Simulation summary

r2SCAN gives Y2HfO3 in I4/mmm a ρλ along the c-axis of 43.19 10⁻¹⁶ Ω m². r2SCAN gives InAl3N3P in Amm2 an average DOS within approximately ±0.2 eV of the Fermi level of 0.082 states/eV per atom. SevenNet-l3i5 (machine-learned potential) predicts that Hg4MgZnSeTe5 in Cm has a bulk modulus B0 of 36 GPa. r2SCAN+D3(BJ) predicts that ZrSn2S4Se2 in P3m1 (-3% uniaxial strain parallel to [11-20]) has a volume of 23.5 Å3/atom. PBEsol gives LaMnSbO6 in P312 a largest on-site spin moment of 2.511 Bohr magnetons. sX-LDA predicts that CuIn2PSe2 in I-4m2 has a theoretical bandgap energy of 0.91 eV. mBEEF predicts that In2Al2P3As in R3m has a theoretical minimum direct energy gap of 1.544 eV. PET-OMAD-S (machine-learned potential) predicts that Zn2PbSiN4 in Pm (remark: without LO-TO splitting) has a highest phonon wavenumber at q = 0 (without LO–TO splitting) of 860 cm⁻¹. PBEsol gives ScZrSnN in P-6m2 a bulk modulus B0 of 134 GPa. r2SCAN-L gives Hf2PdIn in P4/mmm a ΔHf of -0.34 eV atom⁻¹. PET-OMAD-S (machine-learned potential) predicts that MoPt2-type WPt2 ((001)-plane biaxial strain: +2%) has a volume of 15.4 Å3/atom. r2SCAN+D3(BJ)-ATM+SOC gives TaS2 in Cm an average DOS within approximately ±0.4 eV of the Fermi level of 0.589 states/eV per atom. PBEsol predicts that CaScTaCu2 in I-4m2 has an elastic stiffness constant C44 of 29.61 GPa, a Poisson's ratio (Hill) of 0.391, a polycrystalline P-wave velocity of 4.044 km s⁻¹, a speed of sound (shear waves, polycrystal) of 1.711 km s⁻¹ and a Debye temperature from elastic constants of 213.5 K. rVV10 gives HfS3 in P21/m a volume of 21.0 Å3/atom. PBEsol predicts that Na2LiAs9 in C2/m (remark: without LO-TO splitting) has a highest phonon wavenumber at q = 0 (without LO–TO splitting) of 418 cm⁻¹. HSE06 gives WVRh6 in P-6m2 (remark: doubtful: it includes the strain energy of another functional's geometry) a ΔHf of -0.43 eV atom⁻¹. r2SCAN gives LaZrN2 in R-3m an average DOS within approximately ±0.2 eV of the Fermi level of 0.264 states/eV per atom, an avg. Fermi velocity vF of 7.373 10⁵ m/s, a Drude ħω_p (rms average over x, y and z) of 5.381 eV, a ħω_p,ab of 5.417 eV, a Drude plasma frequency for light polarized along c of 5.310 eV and a direction-averaged ρλ of 13.59 10⁻¹⁶ Ω m². PBEsol predicts that HfPd5Al in P4/mmm (remark: without LO-TO splitting) has a highest phonon wavenumber at q = 0 (without LO–TO splitting) of 346 cm⁻¹. HSE06+D3(BJ) predicts that CuAgSe4O10 in P-1 (remark: doubtful: it includes the strain energy of another functional's geometry) has a mixing enthalpy with respect to C2/c AgSe2O5 and C2/c CuSe2O5 of -12.88 meV/atom. HSE12+SOC predicts that Ca6PtAg in Amm2 (+0.75% uniaxial strain parallel to [010]) has an average DOS within approximately ±0.2 eV of the Fermi level of 0.549 states/eV per atom, a total energy per atom referenced to zero strain of 0.141 meV/atom and a uniaxial stress (tension positive) of 0.162 GPa. r2SCAN predicts that Cs3Bi3Te2SSe3 in Cm (remark: without LO-TO splitting) has a highest phonon wavenumber at q = 0 (without LO–TO splitting) of 209 cm⁻¹. PBEsol gives NiCoO2 in R-3m ((0001)-plane biaxial strain: +3.6%) (remark: without LO-TO splitting) a highest phonon wavenumber at q = 0 (without LO–TO splitting) of 722 cm⁻¹. optB86b-vdW gives ZnSbS3 in C2/m (remark: doubtful: it includes the strain energy of another functional's geometry) a ΔHf of -0.30 eV atom⁻¹. PBEsol predicts that Ga3AlPN3 in Pm (-1.6% uniaxial strain parallel to [100]) has a min. optical phonon freq. at Γ (imag. as negative) of 87.72 cm⁻¹.